With r²SCAN, we obtain for the (001) surface of OsAl2 in I4/mmm (8.3 Å film) a mean nearest-neighbour (NN) spacing of 2.594 angstrom, a height difference between the highest and lowest nuclei in the film of 6.762 angstrom and a closest atom–atom distance of 2.590 angstrom.
With HSE, we obtain for a 2D sheet of antimony(III) telluride an ionization energy of 5.34 eV.
Calculations on the (010) surface of ScTi2N2 in Immm (10.3 Å film) with vdW-DF2 (remark: doubtful: it includes the strain energy of another functional's geometry) yield a surface formation energy of 1.54 J/m^2.
Calculations on a (010) slab of Sc5SeS5 in P-1 (10.9 Å thick layer) with WC yield a calculated electronic band gap of 0.00 eV.
Calculations on the Cu_Rh defect in RhNb in P4/mmm (1-in-16 replacement) with HSE03 yield a D(E) averaged from about 0.4 eV below to about 0.4 eV above E_F of 0.719 states/eV per atom.
With HSE, we obtain for Mg substituting for Hf in HfB2 in P-3m1 (1 in 18) a substitutional energy of 2.97 eV.
Calculations on the (10-10) surface of TiNbGe in P-62m (17.8 Å film) with HSE yield a calculated electronic band gap of 0.00 eV.
With HSE06@PBE, we obtain for a (001) slab of Hf2MgO5 in Cmcm (10.4 Å thick layer) an ionization energy of 6.66 eV.
Calculations on a (110) slab of PdNaKSe2 in Cmc21 (14.3 Å thick layer) with BEEF-vdW yield an electron affinity (EA) of 3.91 eV.
With HSE, we obtain for the (10-10) surface of La3CrAl3Ge2 in P-62m (12.4 Å film) (remark: doubtful: it includes the strain energy of another functional's geometry) a surface formation energy of 1.06 J/m^2.
Calculations on the (11-20) surface of La2Zr3Zn2 in R3m (10.2 Å film) with GGA-PBEsol yield a surface formation energy of 1.22 J/m^2.
Calculations on the Se_Ge defect (6-fold site) in CaGe2O5 in Pbam (1-in-8 replacement) with WC (remark: doubtful: it includes the strain energy of another functional's geometry) yield a substitutional energy of 3.98 eV.
With r²SCAN, we obtain for the Ag_Cu defect in Cu4RhCa in F-43m (1-in-16 replacement) a unit cell dimension a of 7.015 angstrom, a ⟨d⟩ from the doped site to its 6 NNs of 2.568 angstrom and a per-atom volume change ΔV/V_0 of 2.192 %.
With r²SCAN, we obtain for N substituting for O (site 4 of 8) in CdZnGeO4 in Cm (6.25% N) a net spin magnetisation per cell of 1 μB and a highest spin magnetic moment among all atomic sites of 0.569 μB.
With GGA-PBEsol, we obtain for a (110) slab of InNaFr2F6 in Fm-3m (6.4 Å thick layer) an electron affinity (EA) of 2.49 eV.
Calculations on CaMn2SnO6 in R3 with r2SCAN+rVV10 yield a highest spin magnetic moment among all atomic sites of 4.068 μB.
With HSE, we obtain for Ag substituting for Mn (7-fold site) in MnSe in Pmm2 (1 in 12) (remark: doubtful: it includes the strain energy of another functional's geometry) a substitutional energy of 2.09 eV.
With rVV10, we obtain for the N_S defect in HfSTe in P21/m (1-in-8 replacement) a substitutional energy of 0.60 eV.
Calculations on a (10-10) slab of Al2In3Ti3 in P-62m (19.2 Å thick layer) with PET-OMat-S (machine-learned potential) yield a surface formation energy of 1.17 J/m^2.
With HSE06+D3(BJ), we obtain for the Al_Ti defect (site 1 of 2) in ordered Hf0.2Ti0.8Se1.6Te0.4 in P-3m1 (1-in-12 replacement) a substitutional energy of 1.75 eV.
Calculations on a neutral Pt-on-B antisite in SrCaPt8B2 in P-31m (36-atom cell, from the pure elements) with r2SCAN+D3(BJ) yield an E_form of 3.63 eV.
Calculations on Co5Rh3Ru4 in P3m1 with r²SCAN yield a D(E) averaged from about 0.4 eV below to about 0.4 eV above E_F of 1.044 states/eV per atom, a spin polarization ratio near the Fermi energy of -9.26 % and a highest spin magnetic moment among all atomic sites of 2.083 μB.
Calculations on In3Pd2 in P-3m1 with WC yield a D(E) averaged from about 0.2 eV below to about 0.2 eV above E_F of 0.298 states/eV per atom.
Calculations on a (010) slab of double perovskite TaAlCa2O6 (8.1 Å thick layer) with rev-vdW-DF2 yield an electron affinity (EA) of 2.94 eV.